Calculated properties

* pristine Co(0001), Co atom (in C11H10Co2O5; bonded to 5 C, and to 2 Co of the surface) of the adsorbed product of the step CCTBA → CO* + C11H10Co2O5* (CCTBA dissociates at its Co-C bond), adsorption density 1.19 nm⁻²: RPBE ΔSCF on r²SCAN+rVV10 geometries (remark: its lab check passed, but had no case like this; its calibration, in a metal, may not carry over; the product may have lower forms; less sure for a transition metal in a compound) core-level Co 2p3/2 binding energy (from the Fermi level, calibrated to one measured line) 779.11 eV